Simulation summary

We ran r2SCAN+rVV10 on rescaled rev-vdW-DF2 geometries on Cl substituting for one Ti atom at a depth of 2.2 Å in Ti(0001) (relaxed Cl position: off-site) (remark: the same calculation in rev-vdW-DF2 missed its lab check on pure metals; magnetic, but relaxed without spin; a whole plane shifted sideways, so it may depend on the slab's size; metastable, as a structure with a displaced host atom lies lower; reference state: a whole plane shifted sideways, so it may depend on the slab's size) and found that its segregation energy (from the like site 4.5 Å deep, negative if this site is favored) is -0.33 eV.
We ran DFT-r2SCAN on Sc on Ru's site at the coherent twin boundary on (111) in Ru (Fm-3m) (remark: not checked against measurements; the reference site may not be converged) and found that its segregation energy (on the site nearest the fault plane, negative if bound) is 0.217 eV and its segregation energy (on the lowest site near the fault, negative if bound) is -0.122 eV.
When manganese on an aluminum site at a coherent twin boundary (CTB) on (111) in scandium trialuminide (#221) is calculated with PBEsol on r2SCAN geometries (remark: not checked against measurements; this method finds another magnetic state), the segregation energy (on the site nearest the fault plane, negative if bound) is -0.090 eV.
When B in place of one Sc atom in the top plane of the Sc-terminated ScSi(010) surface (axes c < a < b, B relaxes off the site) is calculated with RPBE on rescaled rev-vdW-DF2 geometries (remark: the same calculation in rev-vdW-DF2 missed its lab check on pure metals; reference state: run without spin, though it may be magnetic), the segregation energy (from the like site 4.8 Å deep, negative if this site is favored) is -0.74 eV.
When platinum on a tungsten site at a coherent twin boundary (CTB) on (112) in tungsten (#229) is calculated with PBEsol on r2SCAN geometries (remark: not checked against measurements), the segregation energy (on the site nearest the fault plane, negative if bound) is -0.629 eV and the segregation energy (on the lowest site near the fault, negative if bound) is -0.817 eV.
We ran HSE06 on r2SCAN geometries on Zr on Al's site at the I2 stacking fault on (0001) in AlN (P63mc) (charge +1) (remark: not checked against measurements) and found that its segregation energy (on the site nearest the fault plane, negative if bound, from the side of the polar fault on which the guest's energy is lower) is 0.379 eV and its segregation energy (on the lowest site near the fault, negative if bound, from the side of the polar fault on which the guest's energy is lower) is 0.011 eV.
We ran DFT-r2SCAN on indium replacing gallium at the intrinsic stacking fault on the (111) plane in gallium(III) nitride (#216) (charge state 0) (remark: not checked against measurements) and found that its segregation energy (on the site nearest the fault plane, negative if bound) is -0.010 eV, its segregation energy (on the lowest site near the fault, negative if bound) is -0.011 eV and its change in the fault energy per 1% of sites (estimated for a dilute random solution) is -0.6 mJ/m².
When substitutional C solute on the N site at the (0001) deformation fault (I2) in indium(III) nitride (#186) (charge state -1) is calculated with DFT-r2SCAN (remark: not checked against measurements), the segregation energy (on the site nearest the fault plane, negative if bound, from the side of the polar fault on which the guest's energy is lower) is 0.060 eV and the segregation energy (on the lowest site near the fault, negative if bound, from the side of the polar fault on which the guest's energy is lower) is -0.017 eV.
We ran r2SCAN (VASP) on Ca substituting for Ga at the (110) antiphase boundary in gallium(III) arsenide (#216) (with an in-plane translation away from the ideal structure, q = -1) (remark: not checked against measurements; the reference site may not be converged) and found that its segregation energy (on the site nearest the fault plane, negative if bound) is 0.918 eV and its segregation energy (on the lowest site near the fault, negative if bound) is -0.241 eV.
When Mn substituting for Ga at the (110) antiphase boundary in gallium antimonide (#216) (charge state -1) is calculated with PBEsol on r2SCAN geometries (remark: not checked against measurements), the segregation energy (on the site nearest the fault plane, negative if bound) is 0.310 eV and the segregation energy (on the lowest site near the fault, negative if bound) is -0.028 eV.
We ran DFT-r2SCAN on hafnium on a carbon site at a coherent twin boundary (CTB) on (111) in carbon (#227) (charge state 0) (remark: not checked against measurements) and found that its segregation energy (on the site nearest the fault plane, negative if bound) is -0.304 eV, its segregation energy (on the lowest site near the fault, negative if bound) is -0.674 eV and its change in the fault energy per 1% of sites (estimated for a dilute random solution) is -13.3 mJ/m².
We ran RPBE on r2SCAN geometries on Se on Cu's site at the top of the slip by 1/2[1-10] on (110) in Cu (Fm-3m) (remark: not checked against measurements) and found that its segregation energy (on the site nearest the fault plane, negative if bound) is -0.469 eV.
When aluminum on a niobium site at a coherent twin boundary (CTB) on (112) in niobium metal (#229) (with an in-plane translation away from the ideal structure) is calculated with PBEsol on r2SCAN geometries (remark: not checked against measurements; the reference site may not be converged), the segregation energy (on the site nearest the fault plane, negative if bound) is -0.093 eV.
When Pd on Pt's site at the coherent twin boundary on (111) in Pt (Fm-3m) is calculated with DFT-r2SCAN (remark: not checked against measurements), the segregation energy (on the site nearest the fault plane, negative if bound) is 0.002 eV and the segregation energy (on the lowest site near the fault, negative if bound) is -0.012 eV.
When zirconium on the titanium sublattice at the γ_us configuration for (110) slip by 1/2[11̄0] in titanium mononitride (#225) is calculated with RPBE on r2SCAN geometries (remark: not checked against measurements), the segregation energy (on the site nearest the fault plane, negative if bound) is 0.059 eV and the segregation energy (on the lowest site near the fault, negative if bound) is 0.002 eV.
We ran RPBE on r2SCAN geometries on Ge on Ta's site at the top of the slip by 1/2[1-11] on (110) in Ta (Im-3m) (remark: not checked against measurements) and found that its segregation energy (on the site nearest the fault plane, negative if bound) is -0.294 eV.